Relaxed structures from a DFT study of Cl on S's site at the Zn core of the 30° Shockley partial in ZnS (F-43m)

They can include metastable forms and reference structures, such as a clean host or a free molecule. Learned potentials proposed many of the starting structures, and made any amorphous part.

The defect in the dipole's cell (ClS287Zn288, charge +1), relaxed in r2SCAN:
576
Lattice="20.4859 -18.6917 0.9476 19.2474 18.6917 -1.1336 0 0 15.2456" pbc="T T T"
Zn 12.671 9.67 -0.459
Zn 25.904 9.774 -0.527
S 12.694 12.032 -0.459
S 25.897 12.078 -0.488
S 21.555 5.843 -0.362
Zn 17.103 6.584 -0.363
Zn 23.734 6.651 -0.422
S 17.102 8.922 -0.398
S 23.715 8.962 -0.441
Zn 19.3 9.715 -0.394
S 19.316 12.047 -0.375
Zn 14.915 12.794 -0.388
Zn 21.521 12.849 -0.404
Zn 21.583 3.53 -0.274
S 21.552 15.177 -0.338
Zn 17.184 15.935 -0.302
Cl 24.056 -0.403 -0.064
Zn 19.586 0.41 -0.086
Zn 26.298 0.484 -0.111
Zn 12.99 0.33 -0.018
S 22.006 -3.494 0.101
Zn 17.553 -2.73 0.097
S 15.392 -3.517 0.172
S 28.761 -3.455 0.223
Zn 24.228 -3.011 0.152
Zn 28.747 -5.854 0.312
S 13.264 -6.654 0.359
Zn 11.035 -2.732 0.397
Zn 31.01 -2.788 0.541
Zn 8.856 -5.832 0.554
S 8.839 -3.539 0.639
S 35.444 -3.55 0.627
Zn 4.518 -2.703 0.743
S 4.582 -0.371 0.848
S 31.183 -0.409 0.811
S 37.77 -0.415 0.757
Zn 35.608 0.381 0.803
Zn 9.127 0.312 0.949
Zn 2.422 0.411 0.914
S 35.742 2.709 0.983
Zn 4.833 3.515 1.094
Zn 31.471 3.604 1.114
S 9.324 2.677 1.217
S 31.443 5.894 1.183
Zn 29.272 0.624 1.329
Zn 7.122 6.585 1.254
S 29.248 2.866 1.35
S 11.562 5.759 1.416
Zn 27.025 6.698 1.358
S 27.012 8.994 1.368
Zn 24.813 12.876 1.429
Zn 11.57 3.369 1.463
S 18.242 5.825 1.55
S 24.855 5.86 1.48
Zn 13.763 6.541 1.495
Zn 20.425 6.62 1.542
S 13.778 8.902 1.454
S 20.414 8.944 1.511
Zn 15.984 9.68 1.505
Zn 22.608 9.746 1.47
S 16.01 12.027 1.518
S 22.612 12.066 1.495
Zn 18.22 12.817 1.534
S 16.118 2.706 1.607
S 22.743 2.729 1.629
Zn 18.288 3.495 1.639
Zn 24.898 3.559 1.574
S 18.263 15.155 1.598
Zn 20.478 15.962 1.577
S 20.721 -0.414 1.824
S 27.32 -0.393 1.824
Zn 16.305 0.376 1.821
S 14.168 -0.413 1.891
S 23.082 -15.943 2.026
S 18.688 -3.509 2.009
Zn 20.862 -2.75 2.014
Zn 22.794 0.473 2.011
Zn 18.707 -15.175 2.06
S 18.76 -12.843 2.129
S 25.374 -12.827 2.119
Zn 20.97 -12.057 2.102
S 20.985 -9.717 2.123
Zn 23.191 -8.957 2.13
S 23.188 -6.602 2.096
Zn 25.402 -5.893 2.15
Zn 18.737 -5.841 2.097
S 25.382 -3.512 2.082
Zn 27.598 -2.776 2.095
Zn 14.257 -2.729 2.074
Zn 14.41 -12.04 2.213
S 27.624 -9.738 2.196
Zn 16.582 -8.939 2.169
S 16.554 -6.619 2.151
S 29.854 -6.617 2.236
S 14.389 -9.734 2.251
Zn 29.841 -8.996 2.286
Zn 12.158 -5.868 2.272
S 12.126 -3.584 2.265
Zn 9.971 -8.928 2.393
S 9.954 -6.63 2.443
Zn 32.083 -5.896 2.39
S 32.117 -3.529 2.451
Zn 34.362 -2.778 2.536
S 5.58 -3.502 2.635
Zn 7.796 -2.691 2.565
S 7.833 -0.384 2.741
S 34.485 -0.429 2.698
Zn 32.363 0.427 2.741
Zn 38.88 0.393 2.672
S 1.315 -0.391 2.811
Zn 5.704 0.409 2.759
Zn 34.698 3.523 2.899
S 5.929 2.749 3.001
S 32.478 2.734 3.003
Zn 8.199 3.435 3.109
Zn 30.353 6.685 3.105
S 8.22 5.809 3.167
Zn 28.127 3.648 3.274
S 28.143 5.928 3.251
Zn 10.447 6.538 3.305
S 10.457 8.914 3.257
Zn 25.904 9.774 3.285
S 25.897 12.078 3.323
S 12.764 2.667 3.411
S 14.911 5.802 3.412
S 21.557 5.84 3.446
Zn 17.104 6.583 3.449
Zn 23.735 6.649 3.391
S 17.102 8.922 3.413
S 23.716 8.961 3.369
Zn 12.67 9.67 3.353
Zn 19.3 9.714 3.418
S 12.694 12.031 3.353
S 19.316 12.046 3.436
Zn 14.915 12.794 3.424
Zn 21.521 12.849 3.408
S 19.444 2.712 3.55
S 26.013 2.748 3.472
Zn 14.946 3.454 3.492
Zn 21.602 3.527 3.544
S 21.552 15.177 3.473
Zn 17.184 15.935 3.51
S 10.935 -0.542 3.71
S 17.442 -0.405 3.741
S 24.042 -0.413 3.744
Zn 19.59 0.388 3.734
Zn 26.169 0.454 3.718
Zn 12.991 0.329 3.794
Zn 21.997 -15.169 3.936
S 22.006 -3.51 3.916
Zn 17.552 -2.732 3.911
S 19.777 -15.964 3.958
S 22.06 -12.829 4.005
Zn 17.681 -12.054 4.042
Zn 24.279 -12.063 4.024
S 24.303 -9.711 4.039
Zn 19.878 -8.949 4.031
S 19.861 -6.613 4.002
Zn 22.055 -5.858 3.999
S 15.39 -3.518 3.983
S 28.757 -3.45 4.038
Zn 24.189 -2.766 3.956
S 15.476 -12.851 4.108
S 17.68 -9.728 4.069
Zn 26.522 -8.975 4.097
S 26.534 -6.606 4.062
Zn 15.436 -5.834 4.06
Zn 28.748 -5.847 4.126
Zn 13.288 -8.953 4.166
S 13.264 -6.653 4.171
Zn 11.035 -2.732 4.209
S 11.079 -9.71 4.284
Zn 8.857 -5.832 4.366
S 35.444 -3.55 4.439
Zn 31.004 -2.784 4.354
S 8.839 -3.539 4.45
Zn 4.518 -2.704 4.554
S 31.181 -0.405 4.62
S 37.771 -0.415 4.569
Zn 35.609 0.381 4.615
S 4.582 -0.372 4.659
Zn 2.422 0.411 4.725
Zn 9.128 0.311 4.761
S 35.743 2.709 4.795
Zn 4.833 3.514 4.906
Zn 31.475 3.606 4.927
S 9.324 2.677 5.029
S 31.446 5.897 4.995
Zn 29.267 0.631 5.138
Zn 7.122 6.584 5.067
S 29.256 2.872 5.164
S 11.562 5.759 5.227
Zn 27.024 6.699 5.169
S 27.013 8.995 5.18
Zn 24.813 12.876 5.24
Zn 11.57 3.369 5.274
S 24.855 5.861 5.291
Zn 13.764 6.541 5.306
S 13.778 8.901 5.265
S 20.415 8.942 5.321
Zn 15.984 9.68 5.316
Zn 22.608 9.746 5.281
S 16.01 12.027 5.329
S 22.612 12.066 5.306
Zn 18.22 12.818 5.345
S 16.121 2.706 5.418
S 22.74 2.717 5.443
Zn 18.296 3.49 5.445
Zn 24.887 3.555 5.374
S 18.244 5.822 5.359
Zn 20.428 6.617 5.352
S 18.263 15.155 5.409
Zn 20.478 15.962 5.388
S 20.737 -0.402 5.64
S 27.331 -0.387 5.636
Zn 16.308 0.374 5.635
Zn 22.891 0.399 5.641
S 14.169 -0.413 5.703
S 23.082 -15.943 5.838
S 18.688 -3.509 5.821
Zn 20.861 -2.735 5.81
Zn 18.708 -15.175 5.871
S 18.761 -12.843 5.94
S 25.374 -12.828 5.93
Zn 20.97 -12.057 5.914
S 20.986 -9.718 5.934
Zn 23.192 -8.954 5.942
S 23.188 -6.604 5.908
Zn 18.739 -5.839 5.907
S 25.364 -3.495 5.861
Zn 27.573 -2.761 5.906
Zn 14.257 -2.729 5.886
Zn 14.413 -12.039 6.024
S 27.625 -9.74 6.01
Zn 16.583 -8.938 5.98
S 16.555 -6.618 5.962
S 29.854 -6.616 6.048
Zn 25.392 -5.859 5.95
S 14.391 -9.733 6.062
Zn 29.841 -8.994 6.098
Zn 12.158 -5.867 6.084
S 12.126 -3.583 6.077
Zn 9.972 -8.927 6.205
Zn 32.082 -5.894 6.202
S 9.954 -6.63 6.254
S 32.115 -3.527 6.262
Zn 34.36 -2.777 6.347
S 5.581 -3.502 6.447
Zn 7.796 -2.691 6.376
S 34.484 -0.429 6.509
Zn 32.361 0.426 6.55
Zn 38.88 0.392 6.484
S 1.315 -0.391 6.623
S 7.833 -0.384 6.553
Zn 5.704 0.409 6.57
Zn 34.7 3.523 6.711
S 5.929 2.749 6.812
S 32.482 2.733 6.815
Zn 8.199 3.434 6.92
Zn 30.352 6.685 6.916
S 8.221 5.808 6.979
Zn 28.122 3.648 7.08
S 28.143 5.928 7.062
Zn 10.447 6.538 7.116
S 10.458 8.914 7.068
Zn 25.904 9.774 7.096
S 25.898 12.078 7.135
S 12.764 2.667 7.222
S 14.911 5.802 7.223
Zn 23.733 6.65 7.198
S 17.103 8.921 7.224
S 23.715 8.962 7.18
Zn 12.671 9.67 7.164
Zn 19.3 9.716 7.227
S 12.695 12.032 7.164
S 19.317 12.047 7.246
Zn 14.915 12.794 7.235
Zn 21.521 12.849 7.219
S 26.011 2.746 7.277
Zn 14.948 3.453 7.301
Zn 21.607 3.517 7.337
S 21.557 5.837 7.257
Zn 17.105 6.581 7.257
S 21.553 15.177 7.284
Zn 17.184 15.935 7.321
S 19.443 2.715 7.362
S 10.935 -0.542 7.521
S 24.036 -0.409 7.541
Zn 19.602 0.39 7.53
Zn 26.162 0.445 7.513
S 17.448 -0.402 7.553
Zn 12.99 0.329 7.604
Zn 21.997 -15.169 7.747
S 22.01 -3.504 7.719
Zn 24.199 -2.752 7.745
Zn 17.552 -2.729 7.719
S 19.777 -15.964 7.77
S 22.06 -12.829 7.816
Zn 24.279 -12.063 7.835
Zn 19.88 -8.947 7.841
S 19.863 -6.612 7.813
Zn 22.055 -5.848 7.806
S 15.39 -3.518 7.795
S 28.753 -3.449 7.845
S 15.478 -12.851 7.919
Zn 17.682 -12.053 7.853
S 17.681 -9.727 7.88
S 24.303 -9.711 7.85
Zn 26.52 -8.966 7.905
S 26.528 -6.597 7.864
Zn 15.437 -5.833 7.871
Zn 28.742 -5.842 7.935
Zn 13.288 -8.952 7.977
S 13.265 -6.652 7.982
Zn 11.035 -2.731 8.02
S 11.079 -9.71 8.096
Zn 8.857 -5.832 8.177
Zn 30.997 -2.784 8.164
S 8.84 -3.538 8.262
S 35.444 -3.55 8.25
Zn 4.518 -2.704 8.365
S 31.179 -0.405 8.43
S 37.77 -0.415 8.381
Zn 35.608 0.381 8.427
S 4.582 -0.372 8.471
Zn 2.422 0.411 8.537
Zn 9.128 0.311 8.572
S 35.743 2.709 8.608
Zn 4.833 3.515 8.717
Zn 31.475 3.606 8.737
S 9.324 2.677 8.841
S 31.446 5.896 8.806
Zn 29.262 0.63 8.941
Zn 7.122 6.586 8.877
S 29.255 2.872 8.972
S 11.562 5.759 9.038
Zn 27.024 6.7 8.977
S 27.013 8.996 8.991
Zn 11.571 3.369 9.085
S 24.855 5.864 9.101
Zn 13.764 6.541 9.117
S 13.779 8.901 9.077
S 20.414 8.947 9.131
Zn 15.985 9.68 9.126
Zn 22.608 9.747 9.091
S 16.011 12.026 9.141
S 22.613 12.067 9.118
Zn 24.814 12.877 9.052
S 16.119 2.707 9.229
Zn 18.293 3.492 9.248
Zn 24.885 3.558 9.167
S 18.243 5.824 9.17
Zn 20.425 6.624 9.153
Zn 18.221 12.817 9.156
S 18.263 15.155 9.221
Zn 20.478 15.962 9.199
S 22.738 2.723 9.253
S 27.329 -0.388 9.448
Zn 16.305 0.375 9.438
Zn 22.888 0.403 9.4
S 14.167 -0.413 9.514
S 20.735 -0.4 9.453
S 23.082 -15.943 9.649
S 18.688 -3.508 9.631
Zn 20.861 -2.735 9.603
Zn 18.708 -15.175 9.683
S 25.374 -12.827 9.742
Zn 20.97 -12.057 9.725
S 20.986 -9.717 9.746
S 23.187 -6.603 9.717
Zn 18.739 -5.838 9.714
S 25.361 -3.49 9.671
Zn 27.573 -2.761 9.712
Zn 14.257 -2.729 9.697
S 18.761 -12.843 9.752
Zn 14.413 -12.039 9.835
S 27.624 -9.738 9.818
Zn 23.192 -8.953 9.751
Zn 16.583 -8.938 9.791
S 16.556 -6.618 9.774
Zn 25.391 -5.855 9.754
S 14.391 -9.733 9.874
Zn 29.841 -8.994 9.908
S 29.853 -6.616 9.856
Zn 12.158 -5.867 9.895
S 12.126 -3.583 9.889
Zn 9.972 -8.926 10.015
Zn 32.081 -5.894 10.012
S 9.954 -6.629 10.066
S 32.114 -3.527 10.071
Zn 34.359 -2.777 10.158
Zn 7.796 -2.69 10.188
S 5.581 -3.502 10.258
S 34.481 -0.428 10.321
Zn 38.88 0.393 10.295
S 1.315 -0.391 10.434
S 7.833 -0.384 10.364
Zn 5.704 0.409 10.381
Zn 32.357 0.425 10.359
Zn 34.698 3.523 10.523
S 5.929 2.749 10.623
S 32.478 2.732 10.627
Zn 8.199 3.435 10.731
Zn 30.353 6.685 10.726
S 8.22 5.809 10.79
Zn 28.128 3.649 10.885
S 28.143 5.929 10.873
Zn 10.447 6.538 10.927
S 10.458 8.915 10.878
Zn 25.905 9.775 10.907
S 25.898 12.079 10.947
S 12.764 2.667 11.034
S 14.911 5.802 11.035
Zn 23.736 6.654 11.006
S 17.103 8.922 11.036
S 23.716 8.965 10.992
Zn 12.671 9.67 10.975
Zn 19.301 9.714 11.039
S 12.694 12.032 10.974
Zn 14.915 12.793 11.046
Zn 21.521 12.849 11.03
S 26.01 2.753 11.081
Zn 14.946 3.454 11.111
Zn 21.591 3.547 11.121
S 21.553 5.857 11.064
Zn 17.105 6.584 11.068
S 19.317 12.047 11.059
S 21.553 15.177 11.096
Zn 17.184 15.935 11.132
S 19.44 2.718 11.172
S 10.935 -0.542 11.334
S 24.039 -0.41 11.338
Zn 19.579 0.392 11.324
Zn 26.165 0.46 11.306
S 17.437 -0.404 11.363
Zn 12.991 0.33 11.416
S 22.006 -3.508 11.524
Zn 24.187 -2.762 11.545
Zn 17.554 -2.732 11.528
S 19.778 -15.964 11.582
Zn 21.997 -15.168 11.559
S 22.06 -12.828 11.628
Zn 24.279 -12.061 11.647
S 19.861 -6.611 11.624
Zn 22.055 -5.857 11.613
S 15.391 -3.518 11.607
S 15.476 -12.851 11.731
Zn 17.681 -12.054 11.665
S 17.681 -9.727 11.692
S 24.303 -9.708 11.662
Zn 26.521 -8.969 11.715
Zn 19.879 -8.948 11.651
S 26.53 -6.598 11.669
Zn 15.437 -5.834 11.681
Zn 28.746 -5.846 11.744
S 28.755 -3.451 11.654
Zn 13.288 -8.953 11.788
S 13.265 -6.653 11.793
Zn 11.035 -2.731 11.831
S 11.08 -9.71 11.907
Zn 8.857 -5.831 11.988
Zn 31.001 -2.787 11.973
S 8.84 -3.538 12.074
S 35.444 -3.55 12.061
Zn 4.518 -2.703 12.177
S 31.176 -0.407 12.243
S 37.77 -0.415 12.192
Zn 35.607 0.381 12.237
S 4.582 -0.371 12.282
Zn 2.422 0.411 12.348
Zn 9.127 0.312 12.383
S 35.743 2.709 12.419
Zn 4.834 3.515 12.528
Zn 31.47 3.603 12.549
S 31.442 5.893 12.617
Zn 29.259 0.627 12.747
S 9.324 2.678 12.652
Zn 7.122 6.586 12.688
S 29.246 2.867 12.785
S 11.562 5.759 12.85
Zn 27.027 6.702 12.788
S 27.013 8.996 12.803
Zn 11.57 3.369 12.897
S 24.856 5.867 12.914
Zn 13.764 6.542 12.928
S 13.778 8.902 12.888
S 20.414 8.945 12.945
Zn 15.984 9.68 12.938
Zn 22.608 9.747 12.904
S 22.612 12.067 12.929
Zn 24.813 12.877 12.863
Zn 22.742 0.517 12.968
S 16.118 2.707 13.041
Zn 24.903 3.567 12.968
S 18.242 5.826 12.983
Zn 20.425 6.621 12.974
S 16.01 12.027 12.952
Zn 18.22 12.817 12.968
S 18.263 15.155 13.032
Zn 20.478 15.963 13.011
S 22.731 2.781 13.059
Zn 18.288 3.497 13.059
S 27.318 -0.402 13.247
S 14.168 -0.413 13.326
S 20.713 -0.408 13.269
Zn 16.305 0.377 13.255
S 18.693 -3.506 13.445
Zn 20.868 -2.749 13.405
S 23.082 -15.942 13.461
Zn 18.708 -15.174 13.494
Zn 20.97 -12.056 13.537
S 23.187 -6.598 13.53
Zn 18.738 -5.839 13.525
S 25.37 -3.489 13.472
Zn 27.595 -2.777 13.531
Zn 14.257 -2.729 13.508
S 18.761 -12.843 13.564
S 25.374 -12.827 13.553
Zn 14.41 -12.04 13.647
S 20.986 -9.716 13.557
S 27.624 -9.738 13.629
Zn 23.192 -8.954 13.564
Zn 16.582 -8.938 13.602
S 16.555 -6.618 13.585
Zn 25.399 -5.876 13.559
S 14.39 -9.734 13.685
Zn 29.842 -8.996 13.719
S 29.854 -6.617 13.667
Zn 12.158 -5.867 13.706
S 12.126 -3.583 13.7
Zn 9.973 -8.926 13.827
Zn 32.083 -5.895 13.823
S 9.954 -6.629 13.877
S 32.116 -3.528 13.882
Zn 34.361 -2.777 13.969
Zn 7.796 -2.69 13.999
S 5.581 -3.502 14.07
S 34.481 -0.428 14.132
Zn 38.88 0.393 14.106
S 1.315 -0.39 14.246
S 7.833 -0.384 14.175
Zn 5.703 0.409 14.193
Zn 32.357 0.425 14.17
Zn 34.698 3.523 14.333
S 5.929 2.749 14.435
S 32.477 2.732 14.437
Zn 8.199 3.435 14.543
Zn 30.349 6.681 14.538
S 8.22 5.809 14.601
Zn 28.118 3.642 14.703
S 28.137 5.921 14.685
Zn 10.447 6.538 14.739
S 10.457 8.915 14.69
S 12.764 2.667 14.845
S 14.91 5.803 14.846
S 25.988 2.74 14.901
Zn 14.946 3.455 14.925
S 19.433 2.723 14.986
S 10.935 -0.542 15.145
S 17.446 -0.402 15.176
S 19.778 -15.963 15.393
Zn 21.997 -15.168 15.37
S 22.06 -12.828 15.439
S 19.859 -6.61 15.436
Zn 22.049 -5.862 15.43
S 15.476 -12.851 15.542
Zn 17.681 -12.054 15.476
Zn 24.279 -12.063 15.458
S 17.681 -9.726 15.503
S 24.303 -9.709 15.473
Zn 26.521 -8.971 15.527
Zn 19.879 -8.949 15.464
S 26.528 -6.597 15.485
Zn 15.436 -5.834 15.494
Zn 13.286 -8.954 15.6
S 11.077 -9.713 15.719
